First-principles data

the gas-phase ion-pair formation e⁻ + HfCp(OH)3 → HfCp(OH)2⁺ + OH⁻ + e⁻ was studied in B2GP-PLYP-D3(BJ)//ωB97X-D3(BJ) (remark: not checked against measurements), where its thermochemical onset at 0 K equals 9.48 eV.